Computed values

compound; space group; method; width of the photon-energy range with hyperbolic dispersion [eV]
hexagonal Mg2Ni; -; r²SCAN; 0.00
orthorhombic Pd6B; Fddd; r²SCAN; 0.00
orthorhombic Co3Ir; Imm2; r²SCAN; 0.00
C14 YOs2; P63/mmc; r²SCAN; 0.00
hexagonal MnNi5; P-62m; r²SCAN; 0.00
tetragonal Zr2PdH2; I4/mmm; r²SCAN; 0.00
orthorhombic Ta3MnB7; Cmcm; r²SCAN; 0.00
Ti4PN2; Cmcm; r²SCAN; 0.00
luberoite (Pt5Se4); -; r²SCAN; 0.00
tetragonal LuAu4; I4/m; r²SCAN; 0.00
TaPd6In; P4/mmm; r²SCAN; 0.00
hexagonal Cu2Si; P-62m; r²SCAN; 0.00
orthorhombic Zr3AuS; Cmcm; r²SCAN; 0.00
orthorhombic Y4AgSe3; Cmmm; r²SCAN; 0.00
tetragonal Ir4PdAl5; P4/mmm; r²SCAN; 0.00
rhombohedral Co3Al3Si; R-3m; r²SCAN; 0.00